DFT results

With r²SCAN, we obtain for GeSi2O2 [C2] a volume per atom of 17 Å3/atom.